Computed values

Calculations on the neutral oxygen vacancy (VO) (next to 2 Nb and 1 Zr) in ZrNbNO3 (P2_1) (24-atom host supercell, chemical potentials taken from the elemental phases) with MACE-MPA-0 (machine-learned potential) yield an E_f of 5.00 eV.
Calculations on the (010) surface of HfTi7N4 (Imm2) (10.4 Å film) with HISS (remark: doubtful: it includes the strain energy of another functional's geometry) yield a γ_surf of 2.47 J/m².